{"compound": "InGaAl₄P₂As₄", "space_group": "Cm", "system": "biaxial ε∥ = +1%, (100) plane", "method": "r2SCAN meta-GGA", "remark": "without LO-TO splitting", "maximum zone-center phonon frequency (no LO-TO splitting) [cm^-1]": 423}
{"compound": "molybdenum copper carbide Mo₂CuC", "space_group": "P6₃/mmc", "method": "r2SCAN meta-GGA", "cell volume per atom [Å^3/atom]": 12.8}
{"compound": "Pt-Cd compound Pt₅Cd", "space_group": "P4/mmm", "method": "OFR2", "average DOS within approximately ±0.2 eV of the Fermi level [states/eV per atom]": 1.264}
{"compound": "Ca-Ti-Pt-Al compound CaTiPt₂Al", "space_group": "I4̄m2", "method": "HSE06 hybrid DFT", "cell volume per atom [Å^3/atom]": 19.2}
{"compound": "K2CaH3F", "space_group": "Immm", "system": "-1% biaxial strain in the (001) plane", "method": "DFT (PBEsol)", "frequency of the lowest Γ-point optical mode (negative values denote imaginary frequencies) [cm^-1]": 65.99}
{"compound": "La₄Se₃O₄", "space_group": "Amm2", "system": "biaxial ε∥ = -2.4%, (010) plane", "method": "DFT (PBEsol)", "remark": "doubtful", "polarization-averaged long-wavelength refractive index": 3.512}
{"compound": "YN2", "space_group": "C2/c", "system": "on the lattice of LaN2", "method": "BLYP", "average DOS within approximately ±0.2 eV of the Fermi level [states/eV per atom]": 0.561}
{"compound": "Ba2BiBr", "space_group": "C2/m", "method": "DFT (PBEsol)", "maximum zone-centre vibrational frequency of the computational cell [cm^-1]": 102.7}
{"compound": "PrAgO", "space_group": "P4/nmm", "method": "MACE-MPA-0 (machine-learned potential)", "elastic tensor component C44 [GPa]": 17.75, "νH": 0.311, "aggregate compressional wave velocity VP [km s⁻¹]": 3.809, "polycrystalline transverse sound velocity [km s⁻¹]": 1.995, "elastic Debye temperature θD [K]": 241.0}
{"compound": "MgPb₂S₂Se", "space_group": "I4/mmm", "method": "r2SCAN meta-GGA", "me* [m0]": 0.28}
{"compound": "PbGe₃Te₈", "space_group": "P422", "method": "optB86b-vdW", "remark": "doubtful: it includes the strain energy of another functional's geometry", "formation energy from the elements [eV atom⁻¹]": 0.00}
{"compound": "gallium telluride Ga₃Te₂", "space_group": "C2/m", "method": "HSE06 hybrid DFT", "cell volume per atom [Å^3/atom]": 25.1}
{"compound": "Ta-Au compound TaAu", "space_group": "Cmme", "system": "under an applied pressure of 5 GPa", "method": "r2SCAN meta-GGA", "d_max from Ta to its first coordination shell [Å]": 3.048, "volume change [%]": -2.500}
{"compound": "SiC", "space_group": "Imm2", "system": "under an applied pressure of 2 GPa", "method": "PBEsol on HSE06 bands + SOC", "remark": "doubtful", "isotropically averaged hole mobility (T = 300 K) [cm2/V·s]": 790.5, "lab value": "SiC (4H, P63mc) at ambient pressure: hole mobility 120 cm²/(V s) (300 K, maximum)"}
{"compound": "Ti3ZnCo2", "space_group": "P4/mmm", "method": "HSE06 hybrid DFT", "cell volume per atom [Å^3/atom]": 13.6}
{"compound": "Cu₂In₄SbPTe₄", "space_group": "C222", "method": "PBEsol+D3", "remark": "doubtful: it includes the strain energy of another functional's geometry", "formation energy from the elements [eV atom⁻¹]": -0.17}